At the HSE06-D3(BJ)//r²SCAN+rVV10 level, the etch step (*O)2Si(CH3)2 + HF(g) + NH3(g) → (*O)2SiF(CH3) + CH4(g) + NH3(g) (HF replacing CH3, with NH3 as the proton's relay) on amorphous SiO2 surface bearing 4.1 Si-CH3 groups per square nanometer (reacting Si: initial d(Si-O) = 1.64, 1.65 Å, d(Si-C) = 1.84, 1.85 Å, 1.84 Å bond broken, 1.45 nm² supercell) (remark: not checked against measurements; one patch of a glass that a learned potential made; one site of one small amorphous model) shows a co-adsorption energy of both molecules before reaction (negative if bound) of -1.21 eV.